Computed values

hydroxylated HfO2(-111) of the monoclinic phase, with 2.3 terminal and 2.3 bridging OH groups and 2.3 H2O per nm², reaction O-H* + MoO2Cl2 → O-MoO2Cl* + HCl (first ligand exchange), simulation cell of area 1.31 nm²
functional: r2SCAN+rVV10
remark: other bonds change too
newly formed Mo–O bond distance in the final state: 1.80 Å